First-principles data

- C (Fd-3m), Ge on C's site at the 30° Shockley partial, Burgers vector 1/6⟨112⟩, line along ⟨110⟩, glide plane (111), core structure: glide set, with its core atoms paired along the line, one defect per 10.1 Å of line: r2SCAN (remark: not checked against measurements) core-site defect level (0/-2) above bulk Ev 3.61 eV
- Si (Fd-3m), Pd on Si's site at the 90° Shockley partial, Burgers vector 1/6⟨112⟩, line along ⟨110⟩, glide plane (111), core structure: glide set, with the double-period reconstruction, one defect per 15.4 Å of line: r2SCAN (remark: not checked against measurements) charge transition level ε(+1/0) in the bulk, relative to the VBM 0.24 eV, charge transition level ε(0/-1) in the bulk, relative to the VBM 0.66 eV
- SiC (F-43m), sulfur replacing carbon at the silicon core of the Lomer edge dislocation, Burgers vector 1/2⟨110⟩, line along ⟨110⟩, glide plane (001), core structure: 5/7 ring, one defect per 12.3 Å of line: r2SCAN (remark: not checked against measurements; the crystal between the cell's cores is strongly sheared) core-site defect level (+2/+1) above bulk Ev 1.43 eV
- AlN (P63mc), interstitial C at the threading mixed (a+c) dislocation, Burgers vector 1/3⟨11-23⟩, line along [0001], glide plane (1-100), lowest core structure found, one defect per 10.0 Å of line: r2SCAN (remark: not checked against measurements) core-site defect level (+2/0) above bulk Ev 2.19 eV, core-site defect level (0/-1) above bulk Ev 2.35 eV, core-site defect level (-1/-2) above bulk Ev 3.02 eV, charge transition level ε(+2/+1) in the bulk, relative to the VBM 1.46 eV, charge transition level ε(+1/0) in the bulk, relative to the VBM 2.20 eV, charge transition level ε(0/-1) in the bulk, relative to the VBM 3.11 eV
- GaP (F-43m), Ni interstitial at the Ga-core Lomer dislocation, Burgers vector 1/2⟨110⟩, line along ⟨110⟩, glide plane (001), core structure: 5/7 ring, one defect per 15.4 Å of line: r2SCAN (remark: not checked against measurements; includes the potential of a charged line, which depends on the cell; the crystal between the cell's cores is strongly sheared) core-site defect level (+1/0) above bulk Ev 0.43 eV
- BP (F-43m), Mn on B's site at the P core of the 30° Shockley partial, Burgers vector 1/6⟨112⟩, line along ⟨110⟩, glide plane (111), core structure: glide set, with its core atoms paired along the line, one defect per 12.8 Å of line: r2SCAN (remark: not checked against measurements) core-site defect level (0/-2) above bulk Ev 0.78 eV, charge transition level ε(+1/0) in the bulk, relative to the VBM 0.31 eV, charge transition level ε(0/-1) in the bulk, relative to the VBM 0.86 eV
- ZnSe (F-43m), sodium on the zinc site at the undissociated screw dislocation, Burgers vector 1/2⟨110⟩, line along ⟨110⟩, lowest-energy core found, one defect per 16.0 Å of dislocation line: r2SCAN (remark: not checked against measurements) core-site defect level (+1/-1) above bulk Ev 0.35 eV
- Ge (Fd-3m), nitrogen on the germanium site at the undissociated screw dislocation, Burgers vector 1/2⟨110⟩, line along ⟨110⟩, core structure: glide set, reconstructed with a double period, one defect per 16.1 Å of line: r2SCAN (remark: not checked against measurements) charge transition level ε(+1/0) in the bulk, relative to the VBM 0.11 eV, charge transition level ε(0/-1) in the bulk, relative to the VBM 0.22 eV
- AlAs (F-43m), Cu_i at the Al core of the full 60° dislocation, Burgers vector 1/2⟨110⟩, line along ⟨110⟩, glide plane (111), core structure: glide set, with a 5/7 ring and a single period, one defect per 16.1 Å of line: r2SCAN (remark: not checked against measurements; includes the potential of a charged line, which depends on the cell) core-site defect level (+1/0) above bulk Ev 0.62 eV, core-site defect level (0/-1) above bulk Ev 0.79 eV
- InP (F-43m), substitutional Ga on the P site at the In-core 30° Shockley partial, Burgers vector 1/6⟨112⟩, line along ⟨110⟩, glide plane (111), core structure: glide set, with its core atoms paired along the line, one defect per 16.7 Å of line: r2SCAN (remark: not checked against measurements) charge transition level ε(+1/0) in the bulk, relative to the VBM 0.26 eV, charge transition level ε(0/-1) in the bulk, relative to the VBM 0.54 eV, charge transition level ε(-1/-2) in the bulk, relative to the VBM 0.87 eV
- GaAs (F-43m), As vacancy at the perfect screw dislocation, Burgers vector 1/2⟨110⟩, line along ⟨110⟩, core structure: glide set, reconstructed with a double period, one defect per 16.0 Å of line: r2SCAN (remark: not checked against measurements) core-site defect level (+1/-1) above bulk Ev 0.28 eV, charge transition level ε(+1/-1) in the bulk, relative to the VBM 0.57 eV, charge transition level ε(-1/-3) in the bulk, relative to the VBM 0.81 eV